Simulation summary

Fe2CoPt (P4/mmm), (102) surface | r2SCAN meta-GGA | workfunction: 4.84 eV